With transition-state theory on r2SCAN+rVV10, we obtain for the reaction HfCl4 → HfCl3* + Cl* at a full inhibitor layer of (tert-butyl)(dimethylamino)dimethylsilane (bound by SiMe2(tBu)(NMe2) → SiC8H20N* + ½ H2; 2.0 per nm²), less one molecule per cell, on bare W(110) slab (1.48 nm² slab cell, gas phase at 10 Pa) (remark: not checked against measurements; with estimated vibrations) an Arrhenius activation energy at 250 °C, relative to the adsorbed state of 0.48 eV, a log10 of the pre-exponential factor for the reaction from the adsorbed state in s⁻¹ at 250 °C of 13.1, a log10 of the first-order rate constant for reaction of the adsorbed species, in s⁻¹, at 250 °C of 8.5, a log10 of the rate constant of the reverse reaction in s⁻¹ at 250 °C of 11.6 and a log10 of the gross forward rate per site in s⁻¹ at 250 °C, not corrected for the reverse reaction of 4.1.
With transition-state theory on rev-vdW-DF2//r2SCAN+rVV10, we obtain for the reaction [C8H17S]* + HfCp(NMe2)3 → NMe2* + [C8H17S]Hf(C5H5)(NMe2)2 (HfCp(NMe2)3 = (cyclopentadienyl)tris(dimethylamido)hafnium) at a full inhibitor layer of 1-octanethiol (bound by OctSH + OH* → C8H17S* + H2O; 4.2 per nm²), less one molecule per cell, on amorphous HfO2 with 6.7 OH/nm² (1.19 nm² slab cell, gas phase at 10 Pa) (remark: not checked against measurements; from a constrained structure, not a true saddle; one patch of a glass that a learned potential made; with estimated vibrations) an Arrhenius activation energy at 250 °C, relative to the adsorbed state of 1.36 eV, a log10 of the first-order rate constant for reaction of the adsorbed species, in s⁻¹, at 250 °C of -5.0, a log10 of the rate constant of the reverse reaction in s⁻¹ at 250 °C of 3.6 and a base-10 logarithm of the reactive sticking coefficient, 250 °C of -17.7.
Calculations on the reaction Ru(tmm)(CO)3 → Ru(CO)3* + tmm* (Ru(tmm)(CO)3 = tricarbonyl(trimethylenemethane)ruthenium) at a full inhibitor layer of octylphosphonic acid (bound by OctPO3H2 → PC8H18O3* + ½ H2; 5.4 per nm²) on bare Cu(111) (1.48 nm² cell, gas at 10 Pa) with transition-state theory on rev-vdW-DF2//r2SCAN+rVV10 (remark: not checked against measurements; a structure isn't fully relaxed; a surface atom is drawn up, over an unknown barrier; from a constrained structure, not a true saddle; its electronic state is in doubt; the inhibitors move aside, over an unknown barrier; with estimated vibrations) yield an Arrhenius activation energy at 250 °C, relative to the adsorbed state of 4.48 eV, a log10 of the first-order rate constant for reaction of the adsorbed species, in s⁻¹, at 250 °C of -29.9 and a base-10 logarithm of the reactive sticking coefficient, 250 °C of -45.9.
With transition-state theory on optB88-vdW//r2SCAN+rVV10, we obtain for the reaction Ru(PhEt)(Et-chd) → Ru(PhEt)* + Et-chd (with further changes of bonds; Ru(PhEt)(Et-chd) = (1-ethyl-1,4-cyclohexadiene)(ethylbenzene)ruthenium) on O-terminated TiN(111) with 1 ML O on the sites of the next N layer and H on 1/3 of the O atoms (0.93 nm² slab cell, gas phase at 10 Pa) (remark: r2SCAN+rVV10 missed its lab check on sticking probabilities; crowded by its periodic images; from a constrained structure, not a true saddle; with estimated vibrations) an Arrhenius activation energy at 250 °C, relative to the adsorbed state of 1.34 eV and a log10 of the first-order rate constant for reaction of the adsorbed species, in s⁻¹, at 250 °C of -2.5.